DFT results

| crystal | space group | system | functional | remark | highest zone-center phonon [cm-1] |
|---|---|---|---|---|---|
| CuLaMgP₂ | P3m1, trigonal | -1.6% biaxial strain in the (11-20) plane | r2SCAN meta-GGA | without LO-TO splitting | 390 |